Simulation summary

We ran DD-r2SCAN on a Ti-on-Hf substitution complexed with an interstitial N atom in monoclinic hafnium(IV) oxide in P2₁/c, no. 14 (total magnetic moment 0 μB for q = -1 and 1 μB for q = -2, metastable configuration at q = -1) (remark: one charge is never the lowest (negative U); such barriers missed their lab check, and real ones can be far lower) and found that its classical activation energy for electron capture at charge -1, from the CC diagram is 0.39 eV and its Marcus barrier for electron capture in charge state -1 is 0.41 eV.

We ran PBEsol ΔSCF on r2SCAN+rVV10 geometries on an O atom (bonded to H and C; donating an H bond to O) of intact adsorbed acetic acid on hydroxyl-terminated hexagonal La₂O₃(0001) with a surface OH density of 10.0 nm⁻² (adsorbate coverage of 0.83 per nm²) (remark: not checked against measurements; one of several forms of this termination; the surface is metastable, as it has a lower form; at best metastable, as a reacted form is lower; a bond of the surface opens; a little less sure, as it converged slowly) and found that its BE(O 1s) − BE(O 1s of O bonded to H and C in gaseous AcOH) is -4.51 eV.

We ran r2SCAN+rVV10 in VASP on GaMe3 adsorbed on AlN(10-10), with one OH on each top Al and one H on each top N (undissociated, 1.08 molecules/nm²) (remark: not checked against measurements; the surface is metastable, as it has a lower form) and found that its ΔE_ads (negative means binding) is -0.98 eV.

We ran PBEsol ΔSCF on r2SCAN+rVV10 geometries on a C atom (in CH5O3Si; bonded to 3 H and Si) of the adsorbed product of the step O-SiH2Me* + O3 → O-SiHMe(OOOH)* (earlier: SiH3Me binds at O-H and loses H as H2) on (101)-oriented α-cristobalite SiO₂ with a single-silanol surface concentration of 4.9 × 10¹⁴ cm⁻² (adsorbate coverage of 0.61 per nm²) (remark: not checked against measurements; the product may have lower forms) and found that its core-level C 1s binding-energy shift (relative to C bonded to 3 H and Si in gaseous SiH3Me) is -0.59 eV.

When a B-on-Mg substitution complexed with a Ti-on-Mg substitution in periclase (magnesium monoxide) (charge +1, spin 1, about C1 symmetry, nucleus: Ti with 6 O at 2.08 to 2.25 Å, part of the defect and with the most spin) is calculated with PBEsol on HSE06 geometries (remark: transition-metal guests' couplings missed their lab check; much of the isotropic part may be the PAW potential's error; the orbital term is left out, and may be large), the isotropic hyperfine parameter a for ⁴⁷Ti is 25.9 MHz.

We ran binary-encounter-Bethe (BEB) theory on G0W0 levels//ωB97X-D3(BJ) on gaseous SiF3(NHMe) (name: trifluoro(methylamino)silane) (remark: not checked against measurements) and found that its position of the maximum in the electron ionisation cross-section is 98 eV.

We ran HSE06 ΔSCF on r2SCAN+rVV10 geometries on a C atom (bonded to H and 2 C; one of 2 alike) of intact adsorbed aniline on unterminated 4H-SiC(112̄0) surface (adsorbate coverage of 0.93 per nm²) and found that its C 1s core ionization energy (relative to the vacuum level of the surface with no adsorbate, calibrated using one experimental peak) is 289.77 eV and its binding energy offset of the carbon 1s photoemission peak from the substrate's own peak is 1.87 eV.

We ran HISS on an As dangling bond (backed by two Ga and one In) with O in place of the As near the interface of Al2O3 on In0.5Ga0.5As(110) (1.0 Å into the In0.5Ga0.5As from interface 2, the lower (110) face of In0.5Ga0.5As against Al2O3) (remark: one site in one model; shallow levels aren't counted; the defect moves or rebonds away from this site; a nearby site is lower; a lower state of another sort isn't counted; includes a wider rearrangement of the stack) and found that its stable charge state at the VBM of In₀.₅Ga₀.₅As is 0.00 e and its lowest-energy charge state with the Fermi level at the In₀.₅Ga₀.₅As CBM is -2 e.

When the surface reaction cyclo[CCH₂CH₂CHCCH₂CHCH](ads) → cyclo[CCH₂CHCHCCH₂CHCH](ads) + H(ads) on Rh(100) is calculated with harmonic transition-state theory on RPBE//rev-vdW-DF2, the lg(k_fwd/s⁻¹) at 200 °C is 8.2, the lg(k_fwd/s⁻¹) at 300 °C is 9.0, the lg(k_fwd/s⁻¹) at 400 °C is 9.5 and the 300 °C reverse rate constant per site at unit coverages, log10(k/s⁻¹) is 7.6.

When the aqueous half-reaction [SbOF3(OH)2]²⁻ + 2 H⁺ + 2 e⁻ ⇌ [SbF3(OH)2]²⁻ + H2O is calculated with ωB97M-V/SMD//B3LYP-D4 with no outer waters (remark: this method missed its lab check; the method's mean absolute error on like measurements is 0.49 V), the standard redox potential (vs. SHE) is 0.51 V.

When Ag diffusion by exchange with a vacancy in trimolybdenum silicide in Pm3̄n, no. 223 (replacing molybdenum, with a molybdenum-site vacancy as its partner) is calculated with r²SCAN, the Q_Bader(Ag), lowest-energy state is -0.23 e, the Ag magnetic moment in the lowest-energy configuration is 0 Bohr magnetons, the relaxation volume Ω_rel of the lowest-energy state is -3.9 Å³, the shortest Ag-Si distance in the lowest-energy state is 2.58 Å and the shortest Ag-Mo distance in the lowest-energy state is 2.87 Å.

When a Nb-on-Si substitution in beta-trisilicon tetranitride in P6₃/m, no. 176 (charge 0, spin 1/2, about Cs symmetry, nucleus: Si with 4 N at 1.69 to 1.77 Å, 2.97 Å from the atom with the most spin) is calculated with HSE06 (remark: the isotropic part lacks core polarization), the weakest principal silicon-29 hyperfine coupling is -40.9 MHz, the intermediate-magnitude principal value of the ²⁹Si hyperfine tensor is -41.5 MHz and the silicon-29 hyperfine interaction along the principal axis of strongest coupling is -45.7 MHz.